Computed values

We ran DD-RSH-CAM on a substitutional Ru impurity at the Zn site in ordered Mg<sub>0.5</sub>Zn<sub>0.5</sub>Se (space group P-4m2, tetragonal) (ordered phase of the alloy) and found that its spectral width of the emission at T = 300 K (e⁻ capture, initial q = +1) is 0.31 eV. When Ce on Y's site in YAl3N4 (space group Cm) (an ordered alloy) is calculated with DD-RSH-CAM (remark: not checked against measurements), the emission FWHM at 300 K for hole capture in charge state 0 is 0.64 eV. We ran DD-RSH-CAM on a substitutional Ti impurity at the Zn site in ordered Mg<sub>0.125</sub>Zn<sub>0.875</sub>Se (space group F-43m, cubic) (atomically ordered alloy, substitution at the 4b Wyckoff site, 4 neighbouring Se atoms, average site–Se distance 2.47 Å) (remark: this method missed its lab check on levels) and found that its emission FWHM at 300 K for hole capture in charge state 0 is 0.33 eV. When a substitutional Sr impurity at the Al site in ordered In<sub>0.5</sub>Al<sub>0.5</sub>P (space group P-4m2, tetragonal) is calculated with DD-RSH-CAM (remark: this method missed its lab check on levels), the spectral width of the emission at T = 300 K (e⁻ capture, initial q = 0) is 0.30 eV. When Ru in an interstitial position in cubic Sc<sub>2</sub>O<sub>3</sub> (space group Ia-3, cubic) is calculated with DD-RSH-CAM (remark: a lower state may be missing; this method missed its lab check on levels), the emission FWHM at 300 K for hole capture in charge state +1 is 0.81 eV. When Ge on P's site in GaAl3P4 (space group P-43m) (an ordered alloy) is calculated with DFT-HSE06 (remark: not checked against measurements), the spectral width of the emission at T = 300 K (e⁻ capture, initial q = 0) is 0.35 eV.